Simulation summary

Q: What does r2SCANh give for cubic CaMg15C8 [F-43m]?
A: The net magnetic moment is 0.0 μB/atom.

Task: estimate the r2SCAN result for orthorhombic BaNiGe [Pnma].
Answer: density 5.88 g/cm³, energy above competing phases -41 meV/atom, cohesive energy 4.06 eV/atom and states at Fermi level 0.65 per eV per atom

Task: estimate the revTPSS result for tetragonal Al8Ge [I4/mmm].
Answer: net magnetic moment 0.0 μB/atom

Q: What does r2SCAN give for orthorhombic Pb2Te3O8 [Cmcm]?
A: The bulk modulus is 39 GPa.

Task: estimate the r2SCAN+rVV10 result for hexagonal Sc6NiTe2 [P-62m].
Answer: formation energy -0.8 eV/atom

Task: estimate the r2SCAN result for cubic V3Co20B6 [Fm-3m].
Answer: bulk modulus 240 GPa

Q: What does r2SCAN+rVV10 give for triclinic C6H12O8·H2O [P-1]?
A: The net magnetic moment is 0.0 μB/atom.

Q: What does r2SCAN give for Ca5Al2Bi6 [Pbam]?
A: The net magnetic moment is 0.0 μB/atom.

Q: What does optB86b-vdW give for BaSeO3 [P21/m]?
A: The volume is 17 Å³/atom.

Task: estimate the r2SCAN result for the (021) face of monoclinic MnZr24W7N48 [Cm].
Answer: surface energy 1.0 J/m2

Q: What does r2SCAN give for the (310) face of A15 Mo3Pt [Pm-3n]?
A: The surface energy is 2.9 J/m2.

Q: What does r2SCAN give for rhombohedral CaWF6 [R-3]?
A: The formation energy is -3.2 eV/atom.

Q: What does r2SCAN give for tetragonal Sc2Ni2In [P4/mbm]?
A: The mean energy of a set of vacancies is 1.22 eV.

Q: What does r2SCAN+rVV10 give for PrRh2Zn9 [I41/amd]?
A: The density is 8.39 g/cm³, the energy above competing phases is 5 meV/atom and the states at Fermi level is 0.43 per eV per atom.

Task: estimate the r2SCAN result for the (015) face of orthorhombic Pd3Ag4 [Immm].
Answer: work function 4.7 eV

Task: estimate the r2SCAN result for BaInF5 [P212121].
Answer: density 5.78 g/cm³, energy above competing phases 36 meV/atom and cohesive energy 4.68 eV/atom